Crystal; System; Theory; Remark; Result
wurtzite Al0.75Sc0.25N(0001) capacitor with short-circuited Cr(111) electrodes; 8 cation planes thick, ordered alloy with zigzag chains of the rarer cation, bcc Cr strained to fit the film, abrupt single-domain model, at the interface that the polarization points away from; r2SCAN+rVV10; "not checked against measurements; the electrode is strained by up to 7.1%; an electrode reconstructed"; "N_contacts/A for N(film)–Cr(electrode) 13.9 per nm²; minimum d(N–Cr) across the interface (film N, electrode Cr) 1.89 angstrom; average N–Cr contact length (N in the film, Cr in the electrode) 2.03 angstrom; N_contacts/A for Al(film)–Cr(electrode) 13.9 per nm²; minimum d(Al–Cr) across the interface (film Al, electrode Cr) 2.58 angstrom; average Al–Cr contact length (Al in the film, Cr in the electrode) 2.87 angstrom"
SiClI on Si-terminated C54-TiSi2(111); -; rev-vdW-DF2; some starts fell apart, so it may be short-lived; "minimum adsorbate–surface Si–Ti distance 2.48 angstrom; shortest Si_ads–Si_surf distance 2.54 angstrom; internal Cl-Si bond length of the adsorbate 2.10 angstrom; internal Si-I bond length of the adsorbate 2.52 angstrom"
unsaturated Si bond on an Si atom bonded to one Ge, one O and one Si near the interface of HfO2/SiO2 on Si0.75Ge0.25(001) with the in-plane lattice constant of Si; 0.6 Å into the Si0.75Ge0.25 from interface 1, the upper (001) face of Si0.75Ge0.25 against SiO2, total charge +1, reaction: Si-H + H on an anion → bare Si + H2; r2SCAN; "one path at one site in one model; the reactants have a lower arrangement; the same calculation in HSE06 missed its lab check"; relative IS energy (reference: neutral dangling bond alone + H2 gas + hole at Ev of Si0.75Ge0.25) 0.16 eV
the gas-phase dissociation TiCpF2⁻ → TiF2⁻ + Cp; -; ωB97M-V//ωB97X-D3(BJ); "not checked against measurements; a ground state's spin is unsure"; energy of dissociation at 0 K 3.64 eV
hydroxylated monoclinic ZrO2(-111), with 4.5 bridging OH per nm²; "reaction MoCl5 → MoCl4* + Cl* at a full inhibitor layer of acetic acid (bound by AcOH + OH* → C2H3O2* + H2O; 4.5 per nm²), 1.33 nm² cell, gas at 10 Pa"; transition-state theory on rev-vdW-DF2//r2SCAN+rVV10; "not checked against measurements; a higher saddle may lie on the way; a surface atom is drawn up, over an unknown barrier; an unconfirmed saddle; other bonds change too; the product can fall back, so it assumes a further step that takes 1 s; with estimated vibrations"; "log10 of the site-normalized net reaction rate in s⁻¹ at 250 °C, with competing channels neglected -7.3; log10 of the site-normalized net reaction rate in s⁻¹ at 400 °C, with competing channels neglected -6.3; log10 of the site-normalized net reaction rate in s⁻¹ at 550 °C, with competing channels neglected -7.3"
organosilicate glass (SiCOH) with CH2 as a quarter of its bridges (modelled as Si32C16O48H32); reaction Si-C + HCl → Si-Cl + H-C of one molecule with one Si-C bond, mean over 3 typical bonds; r2SCAN on r2SCAN+rVV10 geometries; "barely checked against measurements; the glass is a bond-switching model; probably about 0.2 eV too low, to judge by coupled cluster on molecules"; "ETS (vs. free gas + empty glass) 1.91 eV; energy barrier relative to the most stable pre-reaction complex at the bond 1.96 eV"
gas-phase dissociative ionization e⁻ + ZnMe2(NH3) → ZnMe2 + NH3⁺ + 2 e⁻; -; B2GP-PLYP-D3(BJ)//ωB97X-D3(BJ); not checked against measurements; 0 K thermochemical threshold energy 10.30 eV
dried amorphous SiO2 slab with a free OH coverage of 1.4 per nm² and strained Si exposed at the surface; "band of the Si-O stretch of O bonded to Hf and Si (mixed with the Hf-O stretch of O bonded to Hf and Si; one mode per cell) at the reacting site after the step O-H* + HfCl4 → O-HfCl3* + HCl, cell area 1.5 nm²"; r2SCAN+rVV10; "not checked against measurements; one small patch, and a learned potential made the glass; the product may have lower forms"; integrated IR absorption intensity per cell, polarised along the surface normal 100 km/mol